DFT results

PBEsol gives YGaGe (space group P2/m) (1 + 1 superlattice) a density of states within about 0.4 eV of the Fermi level of 0.385 states/eV per atom.

optB88-vdW gives IrHf (space group P4/mmm, no. 123) a volume of 17.4 Å³/atom.

r²SCAN predicts that PtCoRuTa (space group Pmmm, no. 47) has a density of 15.93 g/cm³, a mean distance to the nearest neighbour of 2.658 Å, a lattice constant a of 3.747 Å, a lattice constant b of 3.771 Å, a lattice constant c of 3.953 Å and a mean distance from Ta to its 12 nearest neighbours of 2.705 Å.

PBEsol predicts that Rb2Cu2SSe (space group Amm2) has a calculated band gap of 1.49 eV.

TM gives a free-standing 2D crystal of Po3Bi2 (remark: doubtful: it includes the strain energy of another functional's geometry) a formation energy of -0.09 eV/atom.

PBEsol predicts that ordered Sn0.5Si0.5O2 (space group Cmmm, no. 65) has a formation energy of -2.17 eV/atom.

rev-vdW-DF2 predicts that WReTe4 (space group P-6m2, no. 187) ((1+1) SL) has a density of states within about 0.4 eV of the Fermi level of 0.559 states/eV per atom, a spin polarisation near the Fermi level of 6.91 % and a largest spin moment on one atom of 0.384 μB.

PBEsol predicts that AlScO3 (space group Pm-3m, no. 221) has a calculated band gap of 1.43 eV.